Task: estimate the PET-MAD-S 1.6 (machine-learned potential) result for orthorhombic Cd5SnSe4Te2 [Pmm2].
Answer: volume 25.8 Å^3/atom

Q: What does GGA-PBEsol give for tetragonal Ca4Sb2S [I-42d] (-0.5% biaxial strain in the (001) plane)?
A: The strain energy is 0.507 meV atom⁻¹ and the mean in-plane stress (negative in compression) is -0.533 GPa.

Q: What does r2SCAN+D3(BJ) give for trigonal ordered Hf0.25Zr0.75S0.25Te1.75 [P3m1]?
A: The volume is 29.8 Å^3/atom.

Q: What does LDA give for cubic In2Pb [Fm-3m]?
A: The formation enthalpy is 0.15 eV atom⁻¹.

As measured, PbZrO3 (distorted perovskite, Pbam) has a = 4.13 Å (pseudocubic subcell; superstructure cell is 3 times this, on the paper's own axes). As measured, unstrained PbZrO3 (Pbam) has a density of 8.3 g/cm³.
Q: What does HSE give for orthorhombic PbZrO3 (lead zirconium oxide) [Pbam] (+2% biaxial strain in the (001) plane)?
A: The a-axis lattice constant is 6.036 Å, the b-axis length is 12.03 Å, the c-axis lattice parameter is 8.109 Å, the mass per unit volume is 7.816 g/cm^3, the mean nearest-neighbour (NN) spacing is 2.135 Å and the shortest Zr–X distance (X in the first shell) is 2.029 Å.

Q: What does LDA give for NaCNS [Pbcm]?
A: The conduction-band effective mass is 1.11 m0.

Q: What does GGA-PBEsol give for tetragonal Cs2NaScCl6 (cesium sodium scandium chloride) [P4/mmm] (P4/mmm order with 33% unlike pairs)?
A: The volume is 28.8 Å^3/atom.

Task: estimate the revTPSS result for P2S2Se [Immm].
Answer: density of states N(E) averaged over approximately E_F ± 0.2 eV 0.268 states/eV per atom

Q: What does PBEsol+U give for cubic Ba2FePbO6 [Fm-3m] (at 6 GPa) (remark: not the ground state)?
A: The volume is 13.3 Å^3/atom.

Q: What does HSE give for 1T-molybdenum(IV) sulfide [P-3m1] (at 2 GPa)?
A: The density of states N(E) averaged over approximately E_F ± 0.2 eV is 0.274 states/eV per atom and the average electron speed at the Fermi level is 5.130 10⁵ m/s.

Q: What does r²SCAN give for Ni2AgSn4 [R-3m]?
A: The mass per unit volume is 8.359 g/cm^3, the mean nearest-neighbour (NN) spacing is 2.637 Å, the a-axis lattice constant is 4.243 Å and the ⟨d_NN⟩ (Ag site, 8-fold coordination) is 2.850 Å.

In the lab, Nb3In (Pm-3n) shows a band gap of 0 eV (a metal, no gap).
Task: estimate the rev-vdW-DF2 result for Nb3In [P4/mmm].
Answer: calculated E_gap 0.00 eV

Task: estimate the r²SCAN result for orthorhombic Mn5Co6Ge [Immm] (+2% uniaxial strain along [001], other dimensions held).
Answer: density of states N(E) averaged over approximately E_F ± 0.4 eV 0.691 states/eV per atom, spin polarization near E_F 53.11 %, maximum spin magnetic moment on a single atom 3.181 μ_B, strain energy 5.468 meV atom⁻¹ and uniaxial stress (tension positive) 7.345 GPa

Q: What does PBEsol+U give for rhombohedral GdPtAl4Ge2 [R-3m]?
A: The magnetic moment is 0.89 μ_B/atom.

Task: estimate the r²SCAN result for triclinic IrPd2Ge4 [P-1] (+2% uniaxial strain along [001]).
Answer: volume 16.7 Å^3/atom

Q: What does HSE give for B2 IrAl (+0.75% uniaxial strain along [001])?
A: The strain energy is 0.248 meV atom⁻¹ and the uniaxial stress (tension positive) is 1.647 GPa.

Q: What does r²SCAN give for monoclinic ordered Hf0.5Ti0.5Si0.5Ge0.5 [P21/m]?
A: The shortest Si–X distance (X in the first shell) is 2.400 Å and the longest center-to-vertex distance in the Si coordination polyhedron is 2.818 Å.

Q: What does r²SCAN give for monoclinic PtPdIr6Si4 [Pm]?
A: The volume is 13.7 Å^3/atom.

Task: estimate the vdW-DF result for Ti2Au3 [Cmcm].
Answer: density of states N(E) averaged over approximately E_F ± 0.2 eV 0.657 states/eV per atom, spin polarization near E_F 27.83 % and maximum spin magnetic moment on a single atom 0.775 μ_B

Task: estimate the TPSS result for tetragonal LaRuCrSi2 [I-4m2].
Answer: density of states N(E) averaged over approximately E_F ± 0.2 eV 0.498 states/eV per atom, spin polarization near E_F 11.72 % and maximum spin magnetic moment on a single atom 2.466 μ_B

Q: What does r²SCAN give for tetragonal CaIrGa6 [P4/mmm]?
A: The density of states N(E) averaged over approximately E_F ± 0.2 eV is 0.320 states/eV per atom.

Task: estimate the rVV10 result for monoclinic C7H6Bi2 [P21].
Answer: conduction-band effective mass 2.12 m0

Task: estimate the LDA result for trigonal Ga3PBiSb [P3m1] (remark: without LO-TO splitting).
Answer: highest Γ-point phonon frequency 339 cm⁻¹

Q: What does rVV10 give for triclinic AsSI (arsenic sulfoiodide) [P-1]?
A: The bulk modulus B_0 is 16 GPa.